First-principles data

orthorhombic Nb$_{2}$SrO$_{4}$ (Pbcm) by r2SCAN => crystal density 5.97 g/cm³, energy relative to the most stable decomposition products -28 meV/atom, cohesive energy of the solid 6.61 eV atom⁻¹
KUVO6 (P21/c) by r2SCAN => crystal density 4.92 g/cm³, energy relative to the most stable decomposition products -42 meV/atom, cohesive energy of the solid 6.03 eV atom⁻¹
CuAu-ordered GaSb$_{0.5}$As$_{0.5}$ by r²SCAN+rVV10 => crystal density 5.49 g/cm³, energy relative to the most stable decomposition products 35 meV/atom, cohesive energy of the solid 3.27 eV atom⁻¹
monoclinic LiV$_{3}$O$_{8}$ (lithium trivanadate) (P2$_{1}$/m) by r2SCAN => crystal density 3.20 g/cm³, energy relative to the most stable decomposition products 17 meV/atom, cohesive energy of the solid 5.68 eV atom⁻¹
rhombohedral Al$_{3}$Co$_{3}$Si (R$\bar{3}$m) by r2SCAN => crystal density 5.47 g/cm³, energy relative to the most stable decomposition products 93 meV/atom, cohesive energy of the solid 4.64 eV atom⁻¹, density of states at the Fermi level 0.36 per eV per atom
elpasolite cesium sodium scandium chloride by r²SCAN+rVV10 => crystal density 3.22 g/cm³, energy relative to the most stable decomposition products -29 meV/atom, cohesive energy of the solid 3.96 eV atom⁻¹
monoclinic BiCaO$_{3}$ (P2$_{1}$/c) by r2SCAN => crystal density 6.87 g/cm³, energy relative to the most stable decomposition products 20 meV/atom, cohesive energy of the solid 4.57 eV atom⁻¹
2H-strontium nickelate by r²SCAN+U+rVV10 => crystal density 5.52 g/cm³, energy relative to the most stable decomposition products 15 meV/atom
cubic W$_{4}$SrO$_{12}$ (Im$\bar{3}$m) by r²SCAN+U => crystal density 7.41 g/cm³, energy relative to the most stable decomposition products 32 meV/atom, density of states at the Fermi level 0.17 per eV per atom
zinc-blende thallium phosphide by r2SCAN => crystal density 7.08 g/cm³, cohesive energy of the solid 2.59 eV atom⁻¹, density of states at the Fermi level 0.006 per eV per atom
rhombohedral SnIn$_{3}$O$_{6}$ (R$\bar{3}$) by HSE06 => crystal density 6.90 g/cm³, energy relative to the most stable decomposition products 124 meV/atom
tetragonal Ga$_{6}$Nd (P4/nbm) by r²SCAN+rVV10 => crystal density 6.90 g/cm³, energy relative to the most stable decomposition products -27 meV/atom, density of states at the Fermi level 0.12 per eV per atom
monoclinic LiKSi$_{2}$O$_{5}$ (P2$_{1}$) by r2SCAN => crystal density 2.57 g/cm³, energy relative to the most stable decomposition products -15 meV/atom, cohesive energy of the solid 5.69 eV atom⁻¹
trigonal InGeSe$_{3}$ (P$\bar{3}$1m) by r²SCAN+rVV10 => crystal density 5.50 g/cm³, energy relative to the most stable decomposition products -41 meV/atom, cohesive energy of the solid 3.48 eV atom⁻¹
monoclinic Cr$_{7}$Mg$_{16}$PN$_{24}$ (Pm) by r2SCAN => crystal density 3.33 g/cm³, energy relative to the most stable decomposition products 24 meV/atom, cohesive energy of the solid 4.43 eV atom⁻¹
zinc-blende gallium antimonide (F$\bar{4}$3m) by r2SCAN => crystal density 5.52 g/cm³, energy relative to the most stable decomposition products -235 meV/atom, cohesive energy of the solid 2.93 eV atom⁻¹; vs lab value: density 5.6 g/cm³ (solid at its melting point), cohesive energy 3 eV per atom (zincblende)
triclinic Rh$_{7}$MnSe$_{36}$Cl$_{24}$ (P1) by r²SCAN+rVV10 => crystal density 4.21 g/cm³, energy relative to the most stable decomposition products 13 meV/atom, cohesive energy of the solid 3.03 eV atom⁻¹
monoclinic VZr$_{4}$O$_{8}$ (C2) by r²SCAN+U+rVV10 => crystal density 5.34 g/cm³, energy relative to the most stable decomposition products 410 meV/atom, density of states at the Fermi level 0.19 per eV per atom
monoclinic Be$_{2}$Ge$_{2}$As$_{3}$P (C2) by r²SCAN+rVV10 => crystal density 4.58 g/cm³, energy relative to the most stable decomposition products 3 meV/atom, cohesive energy of the solid 3.84 eV atom⁻¹
orthorhombic WCs$_{2}$Se$_{4}$ (Pnma) by r²SCAN+rVV10 => crystal density 5.03 g/cm³, energy relative to the most stable decomposition products -96 meV/atom, cohesive energy of the solid 4.01 eV atom⁻¹
rhombohedral Pt$_{3}$Co$_{2}$ (R$\bar{3}$m) by r2SCAN => crystal density 16.85 g/cm³, energy relative to the most stable decomposition products 62 meV/atom, cohesive energy of the solid 5.38 eV atom⁻¹, density of states at the Fermi level 0.83 per eV per atom
Mo3RuB3 (Cmcm) by r2SCAN => crystal density 9.17 g/cm³, energy relative to the most stable decomposition products 46 meV/atom, cohesive energy of the solid 6.37 eV atom⁻¹, density of states at the Fermi level 0.54 per eV per atom
trigonal Al$_{2}$NbTi$_{3}$ (P$\bar{3}$m1) by r2SCAN => crystal density 4.85 g/cm³, energy relative to the most stable decomposition products 1 meV/atom, cohesive energy of the solid 4.97 eV atom⁻¹, density of states at the Fermi level 0.98 per eV per atom
SrAg5In7 (Imm2) by r²SCAN+rVV10 => crystal density 8.39 g/cm³, energy relative to the most stable decomposition products 7 meV/atom, cohesive energy of the solid 2.99 eV atom⁻¹, density of states at the Fermi level 0.29 per eV per atom
cubic Ni$_{21}$Ce$_{2}$B$_{6}$ (Fm$\bar{3}$m) by r2SCAN => crystal density 8.80 g/cm³, energy relative to the most stable decomposition products 13 meV/atom, cohesive energy of the solid 5.24 eV atom⁻¹, density of states at the Fermi level 0.75 per eV per atom
monoclinic NbIn$_{20}$Au$_{3}$Se$_{32}$ (Cm) by r²SCAN+rVV10 => crystal density 5.75 g/cm³, energy relative to the most stable decomposition products 84 meV/atom, cohesive energy of the solid 3.39 eV atom⁻¹, density of states at the Fermi level 0.09 per eV per atom
rhombohedral aluminum carbide by r2SCAN => crystal density 2.98 g/cm³, energy relative to the most stable decomposition products -220 meV/atom, cohesive energy of the solid 5.54 eV atom⁻¹; vs lab value: density 2.99 g/cm³ (theoretical density)
tetragonal CaNaBN$_{2}$ (I$\bar{4}$m2) by r2SCAN => crystal density 1.92 g/cm³, energy relative to the most stable decomposition products 65 meV/atom, cohesive energy of the solid 4.81 eV atom⁻¹
tetragonal Pd$_{5}$TiSi (P4/mmm) by r2SCAN => crystal density 9.66 g/cm³, energy relative to the most stable decomposition products -25 meV/atom, cohesive energy of the solid 4.96 eV atom⁻¹, density of states at the Fermi level 0.28 per eV per atom
trigonal CaAl$_{2}$S$_{4}$ (calcium thioaluminate) (P$\bar{3}$m1) by r²SCAN+rVV10 => crystal density 2.38 g/cm³, energy relative to the most stable decomposition products 116 meV/atom, cohesive energy of the solid 4.67 eV atom⁻¹
tetragonal ZnAg$_{2}$Pd$_{2}$ (I4/mmm) by r2SCAN => crystal density 10.60 g/cm³, energy relative to the most stable decomposition products -7 meV/atom, cohesive energy of the solid 3.39 eV atom⁻¹, density of states at the Fermi level 0.24 per eV per atom
triclinic ordered InTe$_{0.5}$S$_{2.5}$ (P1) by r2SCAN => crystal density 3.71 g/cm³, energy relative to the most stable decomposition products 99 meV/atom, cohesive energy of the solid 3.11 eV atom⁻¹